Calculated properties

hydrogen loss from adsorbed CH2C(CH2)N (CH2C(CH2)N* → CH2C(CH)N* + H*) on the Ni/Si-terminated NiSi(010) slab with bulk axes b < a < c / r²SCAN+rVV10//rev-vdW-DF2 (remark: the same calculation in rev-vdW-DF2 missed its lab check; the surface itself rearranges) / barrier height from the adsorbed reactant to the transition state 1.24 eV
amorphous gallium zinc oxide with an atomic Ga:Zn ratio of 1:1, Ga atom (with a share of the trapped electrons; neighbours O at 1.86 and 1.94 Å; H at 1.59 Å; nearest metal Zn at 2.39 Å; 1.39 Å from the defect) at an O vacancy with one H 2.4 Å away (charge -1; as H on metal; the missing O was bonded to 1 Ga and 2 Zn; the metals nearest to the vacant site are Ga at 1.4 Å, Zn at 1.6 Å, Zn at 1.7 Å, Ga at 3.3 Å and Ga at 3.4 Å) / r²SCAN ΔSCF (remark: not checked against measurements; a learned potential made the glass; metals trap two of the electrons; without the cell's charged background, about 0.2 eV higher per unit of positive charge) / Ga 2p BE shift vs. mean Ga BE of the defect-free film -0.23 eV
polar orthorhombic (Pca21) Hf0.5Zr0.5O2 with Al on 3.12% of the cation sites, Gd on 3.12% of the cation sites and compensating vacancies on 1.56% of the O sites, stress-free, one quasi-random Hf15Zr15AlGdO63 cell / LDA (remark: not checked against measurements) / BH 218 GPa / modulus of rigidity (Hill average) 104 GPa
α-Al2O3 (R-3c), Ga on Al's site next to Si on Al's site, in its lowest form at each charge / DD-r²SCAN (remark: not checked against measurements) / relaxation volume for q = -1, EF at the VBM 11.1 Å³ / relaxation volume for q = -1, EF at the CBM 3.1 Å³ / slope of defect formation energy vs. (001) biaxial tensile strain, charge state -1, Fermi level at VBM -468 meV/% / strain coefficient of the formation energy for uniaxial stress along [100], tension positive, charge state q = -1, EF = VBM -165 meV/%
Cu(acac)2 adsorbed on Al/Cu-terminated η2-CuAl(001) (axes b < c < a), acac: acetylacetonate / RPBE//rev-vdW-DF2 (remark: the same calculation in rev-vdW-DF2 missed its lab check) / energy of adsorption (negative = exothermic) -2.29 eV / formation energy ΔEf with respect to solid copper and gaseous CH4, H2O and H2 11.12 eV
amorphous indium gallium oxide with an atomic In:Ga ratio of 1:1, In atom (neighbours O at 2.05, 2.14, 2.20 and 2.42 Å; H at 1.74 Å; nearest metal Ga at 3.24 Å; 1.74 Å from the defect) at an O vacancy with one H 2.1 Å away (charge -1; as H on metal; the missing O was bonded to 2 In and 1 Ga; the metals nearest to the vacant site are Ga at 1.6 Å, In at 2.0 Å, In at 2.2 Å, In at 3.7 Å and Ga at 3.7 Å) / r²SCAN (remark: not checked against measurements; a learned potential made the glass; it may ionize in a larger cell; metals trap two of the electrons, and in HSE06 such forms are almost never as stable as charge +1; without the cell's charged background, about 0.2 eV higher per unit of positive charge; with the core hole its sign may differ) / initial-state In 1s core-level binding energy shift relative to the In average in the defect-free film 0.04 eV / initial-state In 1s core-level binding energy shift relative to the same atom in the defect-free structure -0.25 eV
Ge(100)-2×1 surface saturated with H–Ge–Ge–OH dimers, all oriented the same way within a row, C atom (in C9H21O3Ti; bonded to 3 H and C; one of 6 alike) of the adsorbed product of the step O-H* + Ti(OiPr)4 → O-Ti(OiPr)3* + iPrOH, adsorbed at a surface density of 0.78 × 10¹⁴ per cm² / r²SCAN ΔSCF on r²SCAN+rVV10 geometries (remark: its lab check passed, but had no case like this; the product may have lower forms) / EB(C 1s) (adsorbate-free surface E_vac = 0, calibrated to one experimental line) 289.49 eV
bare monoclinic ZrO2(-111), surface Zr atom (bonded to 6 O, and to F of the adsorbate; 0.9 Å below the adsorbate-free surface's top heavy atom; one of 3 alike) beside reacted SF4 (split into F3S (on O and Zr) and F (on Zr)), coverage 0.75 per nm² / PBEsol ΔSCF on r²SCAN+rVV10 geometries (remark: its lab check passed, but had no case like this; its calibration, in a metal, may not carry over; other products may be lower; less sure for a transition metal in a compound) / EB(Zr 3d5/2) (adsorbate-free surface E_vac = 0, calibrated to one experimental line) 186.51 eV
F-terminated Si(100)-(2×1) (one F per dimer atom), N atom (in C8H24N4Zr; bonded to 2 C and Zr; one of 2 alike) of reacted Zr(NMe2)4 (split into C4H12F2N2Zr (with F2 from the slab, with no bond to the surface) and 2 × C2H6N (on Si)), adsorbed at a surface density of 0.85 × 10¹⁴ per cm² / HSE06 ΔSCF on r²SCAN+rVV10 geometries (remark: not checked against measurements; other products may be lower) / N 1s BE shift vs. N bonded to 2 C and Zr in TDMAZ vapor 0.27 eV
splitting of surface-bound Si3H8 into surface-bound SiH3SiHSiH3 and one hydrogen adatom on the Si termination of C54-TiSi2(111) precovered with N(CH3)2 at an areal density of 3.7 nm⁻², supercell area of 1.36 nm² / rev-vdW-DF2 (remark: this method missed its lab check on clean surfaces' barriers; the surface itself rearranges; the layer rearranges into a higher form than its reference, and a lower one may exist) / reverse barrier height, Eb,rev, from products at infinite separation on the surface 0.58 eV
the reaction MoO2(acac)2* + O* → MoO2(CH3C(O)CHC(CH2)O)(acac)* + OH* on Mo(321) precovered with 7.8 O per nm², 1.67 nm² cell, acac: acetylacetonate / harmonic transition-state theory on RPBE//rev-vdW-DF2 (remark: the layer rearranges into a higher form than its reference, and a lower one may exist; no saddle, and the path may rise further; may be too fast, as any rise to the separated fragments isn't counted) / log₁₀(k1/s⁻¹), forward step, per site with θ = 1 for each adsorbed reactant, T = 200 °C -10.2 / log₁₀(k1/s⁻¹), forward step, per site with θ = 1 for each adsorbed reactant, T = 300 °C -6.7 / log₁₀(k1/s⁻¹), forward step, per site with θ = 1 for each adsorbed reactant, T = 400 °C -4.2
OH adsorbed on (112)-oriented, Si-terminated tetragonal WSi2 after prior adsorption of 12.9 O atoms/nm², supercell area of 1.24 nm² / r²SCAN+rVV10//rev-vdW-DF2 (remark: the same calculation in rev-vdW-DF2 missed its lab check on clean surfaces; the surface itself rearranges; the layer rearranges into a higher form than its reference, and a lower one may exist; may include a further rebuilding of the surface) / E_f (vs. H2O(g), H2(g)) -1.98 eV / change in adsorption energy relative to the clean surface (positive = weaker binding) -0.44 eV